Within HSE12, Au<sub>Nb</sub> (5-fold site) in Ba<sub>2</sub>Nb<sub>5</sub>O<sub>9</sub> (P4/mmm) (on 1 of 10 sublattice sites) is found to have a density of states within about 0.4 eV of the Fermi energy of 0.072 states/eV per atom.